γ-barium aluminum pentafluoride (P2_1) by hybrid DFT (HSE06) -> calculated band gap 9.8 eV